Computed values

(101)-oriented alpha-cristobalite SiO2 with 4.9 Q3 Si-OH surface sites per nm², band of the skeletal bend at C bonded to O and Ru (mixed with the skeletal bend at Ru bonded to seven C and O; the 3rd highest in wavenumber of 3 such; one mode per cell) at the reacting site after the step O-H* + RuCpEt(CO)2 → O-Ru(C5H5)(CO)2* + C2H6, 1.6 nm² surface cell by r2SCAN+rVV10 (remark: such values missed their lab check in r2SCAN+rVV10; the product may have lower forms) -> harmonic wavenumber 453 cm-1, harmonic wavenumber with D in place of H 452 cm-1